Calculated properties

| Compound | System | Functional | Remark | Smallest of the three pseudocubic lattice parameters [Å] | Intermediate edge length of the pseudocubic cell [Å] | max(a_pc, b_pc, c_pc) [Å] |
|---|---|---|---|---|---|---|
| monoclinic (P21/c) ZrO2 with La on 12.5% and Ti on 6.25% of cation sites and compensating vacancies on 3.12% of O sites | cell and ions relaxed to zero stress, single Zr26La4Ti2O62 SQS cell | HSE06 | not checked against measurements | 5.192 | 5.218 | 5.370 |